Computed values

| crystal | symmetry | system | method | remark | result |
|---|---|---|---|---|---|
| the 180° domain wall on (31-40) in wurtzite ZnO | - | an IDB* with a kink every 3½ cells, whose step moves those kinks, at +3% biaxial strain across the polar axis | HSE06 on r2SCAN+rVV10 geometries | not checked against measurements; small changes of the gap are unreliable | calculated energy band gap (of a single domain, on the supercell's k-mesh) 2.51 eV; calculated energy band gap (with the walls, on the supercell's k-mesh) 2.51 eV; VBM energy measured from the VBM of a single domain 0.02 eV; ΔEc relative to a single domain 0.01 eV |
| silicon (100) surface (2×1) whose dimers each carry one hydrogen atom and one OH group, with all the groups on the same side of the row | - | Hf atom (in C6H16HfN2; bonded to 2 N, and to 2 O of the surface) of the adsorbed product of the step O-H* + O-Hf(NEtMe)3* → (O)2Hf(NEtMe)2* + HNEtMe (earlier: Hf(NEtMe)4 binds at O-H and loses NEtMe as HNEtMe), coverage 0.85 per nm² | PBEsol ΔSCF on r2SCAN+rVV10 geometries | not checked against measurements; the product may have lower forms; less sure, as electrons probably drifted into a level that the hole pulls down; less sure for a transition metal in a compound | Hf 4f7/2 BE shift (ref. Hf bound to 4 N in gaseous TEMAH) 0.08 eV |
| amorphous form of InGaZnO4 | - | O atom (bonded to 1 In and 2 Zn at 1.88 to 2.00 Å), defect-free, quenched sample 7 | r²SCAN | such values missed their lab check; a learned potential made the glass | ¹⁷O quadrupole coupling C_Q (eQV_zz/h) 4.96 MHz; quadrupolar asymmetry 0.11 |
| B + Hg system (two neutral atoms in free space) | - | lowest electronic state found, relative to the separate atoms | scalar-relativistic MP2 | not checked against measurements | potential energy of interaction with the atoms 0.5 Å apart 657.9 eV; potential energy of interaction with the atoms 0.6 Å apart 380.5 eV; potential energy of interaction with the atoms 0.7 Å apart 223.9 eV; potential energy of interaction with the atoms 0.8 Å apart 133.4 eV; potential energy of interaction with the atoms 0.9 Å apart 81.40 eV; potential energy of interaction with the atoms 1 Å apart 50.83 eV |
| MoSi2 | - | crystal surface cut parallel to the (3 2 -3) plane, C11b structure, unreconstructed, vicinal to (110) | RPBE on rescaled PBEsol geometries | not checked against measurements | specific surface energy 2.19 J/m2 |
| OH-terminated a-WO3 (4.1 OH/nm²) as a model for tungsten native oxide | - | trichloro(cyclopentadienyl)hafnium adsorbed, 1.46 nm² cell | optB88-vdW//r2SCAN+rVV10 | not checked against measurements; one patch of a glass that a learned potential made | ΔE_ads for the molecularly adsorbed state (negative = stable) -1.28 eV |
| cubic Al3Sc | No. 221 | substrate-free layer, 3.07 nm thick, parallel to the (111) plane, 13 atomic layers, with 3.5 N atoms/nm² adsorbed in an ordered layer on the top face, 300 K, current along [1-21] | r²SCAN | not checked against measurements | ballistic conductance per width G/W at -0.2 eV relative to the Fermi level 14.2 G₀/nm; ballistic conductance per width G/W at -0.1 eV relative to the Fermi level 13.8 G₀/nm; ballistic conductance per width G/W at +0.1 eV relative to the Fermi level 13.3 G₀/nm; ballistic conductance per width G/W at +0.2 eV relative to the Fermi level 13.0 G₀/nm |
| 4H-SiC | No. 186 | F_i–C_i, 4H polytype, charge -2, spin 1/2, about Cs symmetry, nucleus: C with 1 C at 1.45 Å and 3 Si at 1.80 to 1.93 Å, part of the defect and with the most spin, mean of 2 alike | HSE06 | - | ¹³C hyperfine A-tensor eigenvalue closest to zero -1.68 MHz; middle principal component of the carbon-13 HFC tensor (ordered by magnitude) -2.27 MHz; ¹³C hyperfine tensor eigenvalue with the largest absolute value 84.8 MHz; part of the ¹³C hyperfine constant a_iso due to core-electron spin polarization -32.5 MHz |